Formula, Space group, Method, Result
Sr3IrO6, R-3, r²SCAN shifted to the HSE06 gap, calculated optical absorption onset relative to Eg 0.11 eV; direct absorption edge (α = 10 μm⁻¹) 2.42 eV; direct-transition absorption coefficient α(589 nm) 0.00 per μm; theoretical maximum power conversion efficiency of a 0.5 μm thick solar cell from direct absorption 15.7 %
Zr2Zn3Al, "Pmm2, orthorhombic", r2SCAN meta-GGA, "plasma frequency 3.56 eV; rms band velocity at the Fermi level 4.24 ×10⁵ m/s; interconnect figure of merit ρλ 16.9 ×10⁻¹⁶ Ω m²; minimum plasma energy ħω_p 3.08 eV; ωp,max 4.34 eV; resistivity–mean free path product along the best axis 11.5 ×10⁻¹⁶ Ω m²"
C8H10F2N6O3, P-1, r²SCAN+rVV10, average Bader charge of C 1.07 e; average Bader charge of H 0.46 e; average Bader charge of O -1.27 e; average Bader charge of N -1.33 e; average Bader charge of F -0.68 e
Ba5Al4Bi5, P4nc, r²SCAN+rVV10, average Bader charge of Ba 1.26 e; average Bader charge of Al 0.31 e; average Bader charge of Bi -1.50 e